DFT results

rhombohedral GaIn₆P₃As₄ [R3m], tellurium atom occupying an arsenic lattice site (Te(As)) (site 4 of 4), 1/16 substitution; MACE-MPA-0 (machine-learned potential); energy of substitution 0.11 eV